Formula & Space group & Theory & Volume [Å³/atom] \\
\hline
MnFe2CoAl4 & P4/mmm & r²SCAN & 12.7 \\